formula  case  theory  remark  E$_{t}$ − E$_{v}$ (0/-2), a-Al$_{2}$O$_{3}$ [eV]
O vacancy in the vicinity of the a-SiO$_{2}$/a-Al$_{2}$O$_{3}$ interface  at a depth of 4.4 Å in amorphous Al$_{2}$O$_{3}$ from interface 1, 3-fold coordinated by Al  HISS  one site in one model; the glass itself may hold the carrier; the same calculation in HSE06 missed its lab check  6.14